Calculated properties

| crystal | symmetry | system | theory | ionization potential [eV] |
|---|---|---|---|---|
| SiSn(0001) slab | R-3m, no. 166 | 6.9-Å-thick slab passivated with hydrogen | PBE+D3 | 4.57 |